vdW-DF2 predicts that a PbSnO$_{3}$(100) slab (space group C2/m) (12.6-Å-thick slab) (remark: doubtful: it includes the strain energy of another functional's geometry) has a surface energy γ of 0.41 J/m2. HSE06 hybrid DFT gives a PtPdIn(010) slab (space group C2/m) (6.2-Å-thick slab) (remark: doubtful: it includes the strain energy of another functional's geometry) a surface energy γ of 1.40 J/m2. r2SCAN+rVV10 gives a TaRuCoZn(110) slab (space group F-43m) (8.5-Å-thick slab) a surface energy γ of 2.98 J/m2. DFT-LDA predicts that a Bi(10-11) slab (space group P6$_{3}$/mmc) (7.7-Å-thick slab) (remark: doubtful: it includes the strain energy of another functional's geometry) has a surface energy γ of 0.56 J/m2. Experimentally, Bi (phase not stated) has a mean surface energy of 0.5 J/m² (513 K).